DFT results

HISS predicts that a missing As atom near the Al2O3/In0.5Ga0.5As(001) interface, As-terminated on the In0.5Ga0.5As side (at a depth of 1.1 Å in In0.5Ga0.5As, measured from interface 1 between its upper As-terminated (001) face and Al2O3) (remark: one site in one model; a metastable level in HSE06; the same calculation in HSE06 missed its lab check) has a transition level above valence band of In0.5Ga0.5As (+3/+2) of 0.67 eV and a transition level above valence band of In0.5Ga0.5As (+2/+1) of 0.11 eV.